First-principles data

According to DFT-HSE06, a Cr_Mg center in magnesium oxide in Fm-3m (charge +1, spin 3/2, about Oh symmetry, nucleus: Mg with 6 O at 2.08 to 2.12 Å, 2.99 Å from the atom with the most spin, mean of 12 alike) has a ²⁵Mg NQCC of -0.95 MHz and a net spin within the atom's Voronoi cell of 0.001 electrons.
At the r²SCAN+rVV10 level, the band of the C-C stretch of CH bonded to two C and Ru (mixed with the bend of CH bonded to two C and Ru; the higher in wavenumber of 2 such; 2 modes per cell) at the reacting site after the step O-H* + RuCp2 → O-Ru(C5H5)* + CpH on hydroxylated monoclinic HfO2(-111) with terminal and bridging OH densities of 2.3 and 2.3 nm⁻² respectively (cell area 1.3 nm²) (remark: such values missed their lab check in r2SCAN+rVV10; the product may have lower forms) shows an intensity-weighted average harmonic wavenumber of 1373 cm-1.
According to r²SCAN+rVV10, the reaction As(CH3)3(g) → As(CH3)2* + CH3* (dissociative adsorption; As(CH3)2 goes to the P atom and CH3 to the Ga atom) at two bonded surface atoms (bare Ga and bare P) on pristine GaP(110) (1.25 nm² supercell) (remark: charges from the smooth valence density) has a QTAIM charge on the reacting P atom at the transition state of -0.82 e, a QTAIM charge on the reacting Ga atom at the transition state of 0.96 e, a QTAIM charge on the reacting As atom at the transition state of 0.90 e and a QTAIM charge on the reacting C atom at the transition state of -0.41 e.
According to r²SCAN molecular dynamics, the recoil ejection of SiF(NH2)2 from the surface of rearranged form of amorphous Si3N4 with NH2 and NH, then modified (added HF: 5.2 per nm²) (kick along the outward normal to the group SiF(NH2)2 as a whole, which has 1 Si-N bond to the surface and whose Si lies 1.87 Å below the highest atom, 1.16 nm² cell at 0 K) (remark: not checked against measurements; a learned potential made the glass; the threshold for a recoil of one of its atoms alone could be quite different) has a minimum recoil kinetic energy needed to escape the surface of 11.0 eV and a threshold recoil energy as a multiple of the removal energy without relaxation of 2.00.
According to DFT-HSE06, O-site vacancy in amorphous quaternary In–Sn–Zn–O, In:Sn:Zn = 1:1:1 (O coordination 1 In + 2 Sn, mean of 5 sites, Fermi level at EC, versus ½O2) (remark: a learned potential made the glass; not checked against measurements) has a formation energy of the defect in the +2 charge state of 2.57 eV.
At the DFT-r2SCAN level, a Zn atom (bonded to 4 O; 3.17 Å from the defect) at an O vacancy (charge 0; the missing O was bonded to 1 In and 3 Zn; nearest metals In at 1.4 Å, Zn at 1.9 Å, Zn at 2.0 Å, Zn at 2.2 Å and Zn at 3.2 Å) in amorphous In-Ga-Zn oxide (In:Ga:Zn = 2:1:3) (remark: not checked against measurements; a learned potential made the glass; with the core hole its sign may differ) shows a Zn 1s XPS binding energy shift (initial-state approximation) referenced to the mean of all Zn sites in the defect-free film of -0.13 eV and an initial-state chemical shift of the Zn 1s XPS binding energy from the same atom's defect-free value of 0.19 eV.
According to rev-vdW-DF2, solid Zn2(C9H18NO)2(Et)2 (C9H18NO has SMILES CC1(C)CCCC(C)(C)N1[O-]) (molecular crystal, sp. gr. P-1, primitive cell with 1 formula unit, fully ordered model (real crystal disordered)) (remark: this method missed its lab check on differences between like compounds; melting and decomposition are ignored; this method overstates metal-organics' vapor pressures, on average over tenfold; this functional's sublimation energies depend on the pseudopotentials) has a common logarithm of the equilibrium vapor pressure in Pa at 25 °C of -5.1, a common logarithm of the equilibrium vapor pressure in Pa at 125 °C of 0.4, a common logarithm of the equilibrium vapor pressure in Pa at 175 °C of 2.2, a common logarithm of the equilibrium vapor pressure in Pa at 225 °C of 3.7 and a T_sub at a vapor pressure of 1 Torr of 446 K.
According to DFT-PBEsol, the band of the Si-H stretch of SiH bonded to two Ge and Si (one mode per cell) at the reacting site after the step PH3(g) → PH2* + H* (at the two atoms of one dimer (bare Si and bare Si)) on Si0.25Ge0.75(001)-2×1 (clean) (cell area 2.5 nm²) (remark: the product may have lower forms) has a ⟨d⟩ of the stretching bonds of 1.507 Å.
At the rev-vdW-DF2 level, N2H4(a) → NH2NH(a) + H(a) on Rh(211) precovered with 1.7 hexafluoroacetylacetonato ligands/nm² (1.78 nm² cell, hfac: hexafluoroacetylacetonate) (remark: this method missed its lab check on clean surfaces' barriers; the layer has a lower arrangement that the search missed; the barrier may be too high, as the path starts above the reactants' lowest state; the layer rearranges into a higher form than its reference, and a lower one may exist; the search may have missed a lower arrangement of the layer; the clean surface's cell may differ in width) shows a transition-state energy relative to that on the clean surface, both referenced to the gas phase of -0.02 eV.
At the harmonic transition-state theory on optB88-vdW//rev-vdW-DF2 level, the reaction SiH3Cl* → SiH3* + Cl* on Si-terminated IrSi(011) (axes b < a < c) precovered with 19.1 Ir per nm² (surface cell area 1.57 nm²) (remark: the same calculation in rev-vdW-DF2 missed its lab check on clean surfaces' barriers; the path may rise further; only an estimate, as no saddle converged; may be too fast, as any rise to the separated fragments isn't counted; a reactant or product has no intact minimum; further bonds break past the saddle) shows a log10 of the reaction probability per incident gas molecule at 300 °C of -0.2.
According to DFT-HSE06, a C_O-Ti_Zr pair in m-zirconium dioxide (ground-state structure at each charge state q) (remark: not checked against measurements) has a relaxation volume for q = +2, EF at the VBM of -2.6 Å^3, a trace of the relaxation volume tensor for q = +2, EF at the CBM of -3.8 Å^3, a dE_f/dε_∥ ((001) biaxial strain, tension positive, charge state +2, EF = E_VBM) of 83 meV/% and a dE_f/dε (uniaxial stress ∥ [100], tensile ε > 0, q = +2, EF = E_VBM) of 14 meV/%.
According to rev-vdW-DF2, IrCl(CO)3(ads) → IrCl(CO)2(ads) + CO(ads) on Si-covered Ir(111), initial Si coverage 7.8 atoms nm⁻² (surface cell area 1.03 nm²) (remark: this method missed its lab check on clean surfaces' barriers; the barrier may be far too high, as the path may not begin at the reactant's lowest pose; only an estimate, as no saddle converged) has an ETS − E(gas-phase reactant) of -1.84 eV and a transition-state energy relative to that on the clean surface, both referenced to the gas phase of 1.47 eV.